Q: What does PBEsol give for randomly placed Al vacancies in hexagonal Al5W (#182) (6.2 per 100 lattice sites, or 8% of the Al sites) (remark: many defects may have changed form on relaxing)?
A: The typical W–W NN distance is 4.76 angstrom, the typical nearest-neighbor distance from W to Al is 2.67 angstrom and the typical Al–Al NN distance is 2.69 angstrom.

Task: estimate the PBEsol result for randomly placed W atoms on Si sites in tetragonal WSi2 (#139) (12.2 per 100 lattice sites, or 18% of the Si sites) (remark: a cell changed shape, which a film might not allow).
Answer: typical W–W NN distance 2.67 angstrom, typical nearest-neighbor distance from W to Si 2.56 angstrom and typical Si–Si NN distance 2.60 angstrom